Simulation summary

Task: estimate the r²SCAN+rVV10 result for a (0001)-oriented surface of rhombohedral Pt₃TiO₈ (platinum titanium oxide) (R-3m).
Answer: valence band maximum below the vacuum level 7.43 eV

Q: What does r²SCAN+rVV10 give for a (10-10)-oriented surface of hexagonal BeMoN₂ (beryllium molybdenum nitride) (P6₃mc)?
A: The valence band maximum below the vacuum level is 3.96 eV.

Q: What does r²SCAN+U give for a (1 1 0)-oriented surface of tetragonal Pb₂TiO₆ (lead titanium oxide) (P4₂/mnm)?
A: The valence band maximum below the vacuum level is 7.41 eV.

Task: estimate the r²SCAN result for tetragonal BeSbAs (0 0 1) (P4₁2₁2).
Answer: valence band maximum below the vacuum level 5.05 eV

Q: What does r²SCAN give for monoclinic NbTiLa₂O₃N₃ (1 0 0) (P2₁)?
A: The valence band maximum below the vacuum level is 5.05 eV.

Task: estimate the r²SCAN result for the (110) surface of HgAs2 (Pna21).
Answer: valence band maximum below the vacuum level 4.85 eV

Q: What does r²SCAN give for trigonal Zn₂MgSe₂S (11-20) (P3m1)?
A: The valence band maximum below the vacuum level is 6.11 eV.

Task: estimate the r²SCAN+rVV10 result for the (001) surface of Sn5PoTe4 (I4/m).
Answer: valence band maximum below the vacuum level 4.36 eV

Q: What does r²SCAN give for trigonal Pb₂GeO₆ (30-32) (P321)?
A: The valence band maximum below the vacuum level is 6.93 eV.

Task: estimate the r²SCAN+D4 result for a (1 1 -1)-oriented surface of monoclinic BiScTe₃ (bismuth scandium telluride) (C2/c).
Answer: valence band maximum below the vacuum level 5.43 eV

Q: What does r²SCAN give for monoclinic Al₂Zr₂GeO₁₂B₂ (1 0 0) (C2)?
A: The valence band maximum below the vacuum level is 7.58 eV.

Task: estimate the r²SCAN+D4 result for orthorhombic LaAsS (1 0 0) (Pnma).
Answer: valence band maximum below the vacuum level 5.24 eV

Q: What does r²SCAN give for a (1 0 0)-oriented surface of tetragonal Cs₂MgHfO₄ (cesium magnesium hafnium oxide) (I-4)?
A: The valence band maximum below the vacuum level is 3.80 eV.

Task: estimate the r²SCAN result for the (0001) surface of TlScSe2 (P63/mmc).
Answer: valence band maximum below the vacuum level 3.99 eV

Q: What does r²SCAN give for hexagonal K₆Ta₃Nb₃O₂₄B₄ (10-10) (P-62m)?
A: The valence band maximum below the vacuum level is 5.73 eV.

Task: estimate the r²SCAN+rVV10 result for a (10-14)-oriented surface of rhombohedral KBiTe₂ (potassium bismuth telluride) (R-3m).
Answer: valence band maximum below the vacuum level 4.84 eV